DFT results

adsorbate-free bixbyite In2O3(111), etch step *In + *OH + HF(g) → *In-F + H2O(g) (HF turning OH into H2O; once the site has reacted with 1 HF), computational cell spanning 1.78 nm² in the surface plane / r2SCAN+rVV10 / length of the newly formed In–F bond in the product 2.30 Å